Simulation summary

According to r2SCAN, a Pt interstitial in cubic Y$_2$O$_3$ has a Bader charge of the Pt atom in charge state +4 of 1.29 e, a Bader charge of the Pt atom in charge state +3 of 0.92 e, a Bader charge of the Pt atom in charge state +2 of 0.61 e, a Bader charge of the Pt atom in charge state 0 of -0.25 e, a Bader charge of the Pt atom in charge state -2 of -1.28 e and a Bader charge of the Pt atom in charge state -3 of -1.66 e.
According to ωB97M-V//ωB97X-D3(BJ), gaseous Mo(CO)4(NMe3)⁺ (rearranged, cation of: tetracarbonyl(trimethylamine)molybdenum) has a ground-state spin multiplicity (2S + 1) of 2.
According to DLPNO-CCSD(T)/CBS//B3LYP-D4 plus ωB97M-V/SMD solvation, the aqueous cleavage of the Si-Cl bond of SiH2(SiH3)-Cl (a cluster model of silicon after a halogen's etch) by water (helped by HF) (3 further explicit waters, etchant at 1 mol/L, associative path) (remark: this method missed its lab check; no saddle was found, so a constrained structure stands in for it) has a relative Gibbs energy of TS1 (Si-O formation, 25 °C, separated reactants taken as zero) of 34.6 kJ mol⁻¹.
At the r2SCAN level, an O atom (neighbours Zn at 1.97 Å (which has 4 O), Zn at 2.01 Å (3 O), Zn at 2.03 Å (4 O), In at 2.17 Å (6 O); 3.1 Å from the defect) at an O vacancy (charge 0; the missing O was bonded to 1 Ga and 2 Zn; nearest metals Ga at 1.5 Å, Zn at 1.6 Å, Zn at 2.0 Å, Zn at 3.5 Å and Zn at 3.6 Å) in amorphous mixed oxide of indium, gallium and zinc in the atomic proportions 1:1:2 (remark: not checked against measurements; a learned potential made the glass; with the core hole its sign may differ) shows an initial-state ΔBE(O 1s) vs. the O mean in the defect-free film of 0.10 eV and an O 1s binding energy shift in the initial-state approximation, relative to the same atom without the defect of 0.22 eV.
At the ωB97M-V//ωB97X-D3(BJ) level, gaseous MoCpMe(CO)3⁻ (rearranged, anion of: tricarbonyl(cyclopentadienyl)(methyl)molybdenum) shows a ground-state spin multiplicity (2S + 1) of 2.
At the optB88-vdW//rev-vdW-DF2 level, the dissociation of adsorbed CoCl$_2$ into adsorbed CoCl and Cl on the Co/Si-terminated CoSi$_2$(110) surface (remark: the same calculation in rev-vdW-DF2 missed its lab check; it probably has a faster way to split) shows a transition-state energy relative to the adsorbed reactant of 0.36 eV and a transition-state energy referenced to the vapour-phase reactant of -3.04 eV.
At the r2SCAN+rVV10 level, the etch step *TiF + HF(g) → *TiF-F + H (on 1 O) (HF splitting its H-F bond; once the site has reacted with 1 HF) on pristine TiO$_2$-terminated (001) facet of SrTiO$_3$ in its tetragonal phase (surface area of 1.21 nm² per cell) shows a r(Ti-F) at the TS, bond formed of 2.50 angstrom, an interatomic F-H distance in the activated complex (bond cleaved by the reaction) of 1.33 angstrom and an ω$_{imag}$ at the TS, lower bound on its absolute value of 120 1/cm.
According to r2SCAN+rVV10, SiH$_2$Cl$_2$/Cu(111), clean surface (molecular adsorbate, areal density 1.14 nm⁻²) has a shortest bond from adsorbate Si to surface Cu of 2.30 angstrom, a shortest bond from adsorbate H to surface Cu of 1.61 angstrom, a largest Si-H bond length change upon adsorption of 0.209 angstrom and a largest Si-Cl bond length change upon adsorption of 0.029 angstrom.
At the ωB97M(2)//PBE0-D3(BJ) level, the gas-phase reaction Zr(nPr)(NMe2)3 → ZrH(NMe2)3 + propene (remark: not checked against measurements) shows a Δ‡H at 298 K (one step) of 129.3 kJ mol⁻¹.
According to r2SCAN on r2SCAN+rVV10 geometries, a C atom (in C8H10O2Ru; bonded to 3 C and Ru; one of 2 alike) of the adsorbed product of the step Ru(dmbd)(CO)3 → Ru(dmbd)(CO)2* + CO* (dmbd = 2,3-dimethylbutadiene) on bare (0001)-oriented ruthenium surface (0.99 nm⁻² coverage) (remark: the product may have lower forms; a charge-transfer final state, so the main line may lie higher) has an atoms-in-molecules (AIM) charge on C with the core vacancy present and its charge counted of -1.21 e and a number of electrons gained by the adsorbate on core-hole formation from Bader analysis, which overestimates the charge transfer of 0.85.
According to r2SCAN, an O atom (bonded to 3 In and 1 Ga; 3.30 Å from the defect) at interstitial H (charge -1; as a hydroxyl; nearest metals Ga at 2.4 Å, In at 2.6 Å, In at 2.6 Å, Ga at 2.8 Å and In at 2.9 Å) in a-InGaO (In:Ga = 2:1) (remark: not checked against measurements; a learned potential made the glass; metals trap two of the electrons, and in HSE06 such forms are almost never as stable as charge +1; without the cell's charged background, about 0.2 eV higher per unit of positive charge; with the core hole its sign may differ) has an initial-state ΔBE(O 1s) vs. the O mean in the defect-free film of 0.48 eV and an O 1s binding energy shift in the initial-state approximation, relative to the same atom without the defect of 0.20 eV.
At the transition-state theory on r2SCAN+rVV10 level, the reaction O-H* + Ru(EtCp)(dmpd) → O-Ru(EtCp)* + Hdmpd (Ru(EtCp)(dmpd) = (2,4-dimethylpentadienyl)(ethylcyclopentadienyl)ruthenium) on a-Al$_2$O$_3$ (7.2 OH/nm²) (lateral cell area 1.11 nm², under 10 Pa of gas) (remark: this method missed its lab check on sticking probabilities; crowded by its periodic images; one patch of a glass that a learned potential made; the slab has a lower form) shows an Arrhenius activation energy of the surface reaction starting from the adsorbed state at 250 °C of 1.26 eV, a log10 of the frequency factor for reaction of the adsorbed molecule in s⁻¹ at 250 °C of 11.7, a log k (base 10, k in s⁻¹) for the surface reaction from the adsorbed state at 250 °C of -0.5, a log10 of the backward rate constant (s⁻¹) at 250 °C of 9.2 and a log10 of the fraction of impinging molecules that react at 250 °C of -7.9.
At the r2SCAN+rVV10 level, the band of the symmetric Si-Cl stretch of Cl bonded to Si (mixed with the symmetric Ge-Si stretch of Si bonded to two Cl and two Ge; one mode per cell) at the reacting site after the step SiCl2(g) → SiCl2* (at the two atoms of one dimer (bare Ge and bare Ge)) on otherwise H-terminated Si(001)-2×1 (in-plane cell area of 2.4 nm²) (remark: the product may have lower forms) shows a vibrational frequency in the harmonic approximation of 557 1/cm.
According to r2SCAN+rVV10, a surface O atom (bonded to Si, and to Si of the adsorbate; 0.1 Å above the adsorbate-free surface's top heavy atom) beside the adsorbed product of the step O-SiH(NMe2)2* + H → O-Si(NMe2)2* + H2 (earlier: SiH(NMe2)3 binds at O-H and loses NMe2 as HNMe2) on hydroxylated α-cristobalite SiO$_2$(101) (single silanols, 4.9 OH/nm²) (0.61 nm⁻² coverage) (remark: the product may have lower forms) has a d_O-Si of 1.61 angstrom and a surface–adsorbate O–Si bond length of 1.63 angstrom.
According to r2SCAN-D4//PBE0-D3(BJ), the gas-phase reaction SbH2Ph → SbH + C6H6 (remark: not checked against measurements; the products need a change of spin) has a Δ‡H at 298 K (one step) of 128.6 kJ mol⁻¹.
According to ωB97M-V/SMD//B3LYP-D4, the aqueous cleavage of the Si-O bond of Si(OH)2F-OSiH3 (a cluster model of SiO2) by HF (no further explicit waters, etchant at 1 mol/L, associative path) (remark: this method missed its lab check; the vibrations don't confirm a saddle) has an electronic energy change from the separated reactants to transition state 3 (Si-O bond dissociation) of -22.5 kJ mol⁻¹.